Compound, Symmetry, System, Functional, Remark, Result, experiment
tetragonal TmNi10Si2, P4/nmm, -, GGA-PBE, -, formation energy per atom -0.4 eV atom⁻¹, -
hexagonal GaBC, P-6m2, -, r²SCAN, -, mean atomic volume 11 Å³/atom, -
Pb3TaPO8, R3m, -, r²SCAN, doubtful: it includes the strain energy of another functional's geometry, formation energy per atom -2.1 eV atom⁻¹, -
W2Mo2Se7Te, Pm, "+2% biaxial strain in the (001) plane, other dimensions held", PBE+D3(BJ), -, calculated bandgap energy 0.6 eV, -
monoclinic Mg4CdZnO6, P2/m, -, SevenNet-0+D3(BJ) (machine-learned potential), -, mean atomic volume 10 Å³/atom, -
tetragonal Ba3SnTi2O9, P4/mmm, "+1% biaxial strain in (100), no Poisson relaxation", GGA-PBE, -, E(ε) − E(0) 2.990 meV/atom; mean in-plane normal stress in the tension-positive convention 3.422 GPa, -
BaGeO3, Amm2, -, GGA-PBEsol, -, mean atomic volume 14 Å³/atom, -
monoclinic PtNiGe, Pm, "+1.6% biaxial strain in (010), no Poisson relaxation", PET-OMat-S (machine-learned potential), -, E(ε) − E(0) 6.938 meV/atom; mean in-plane normal stress in the tension-positive convention 4.573 GPa, -
CoSO4, Cmcm, spins ferromagnetic, PBE+U, -, largest local magnetic moment (spin contribution) 2.597 μ_B, "CoSO4 (α, Cmcm): ordered moment 3.3 μB (for Co, 4.2 K)"
monoclinic Hf2Zr5N7, C2/m, ordered C2/m structure with 33% unlike-atom pairs, GGA-PBE, -, "D(E) averaged from about 0.4 eV below to about 0.4 eV above E_F 0.322 states/eV per atom; E_rel (reference: C2/m ordering, 38% unlike pairs) 2.038 meV/atom", -
tetragonal SnSi2, I-4m2, -, GGA-PBE, -, bulk modulus B 65 GPa, -
orthorhombic BaZrGe2O7, Imma, -, HSE06@PBE, -, calculated direct band gap 3.891 eV, -